Calculated properties

Calculations on a free-standing (100) film of 6 cation layers cut from monoclinic (P21/c) HfO2 (with 1 HF taken up on each face per 27 Å² cell) with r²SCAN+rVV10 (remark: not checked against measurements) yield a bulk-referenced out-of-plane strain between cation planes 1 and 2 (labeled from the surface, two-face average) of 0.3 %, a bulk-referenced out-of-plane strain between cation planes 2 and 3 (labeled from the surface, two-face average) of 0.1 % and a bulk-referenced out-of-plane strain between cation planes 3 and 4 (labeled from the surface, two-face average) of -0.1 %. With r²SCAN+rVV10, we obtain for a slab model of the cubic ZrO2 (110) surface (Fm-3m, free-standing, 8 cation layers) (clean surface) (remark: this method missed its lab check; the film left that phase as it relaxed, and what it became depends on the search) a bulk-referenced out-of-plane strain between cation planes 1 and 2 (labeled from the surface, two-face average) of -29.2 %, a bulk-referenced out-of-plane strain between cation planes 2 and 3 (labeled from the surface, two-face average) of 29.0 %, a bulk-referenced out-of-plane strain between cation planes 3 and 4 (labeled from the surface, two-face average) of -15.4 % and a bulk-referenced out-of-plane strain between cation planes 4 and 5 (labeled from the surface, two-face average) of 16.1 %.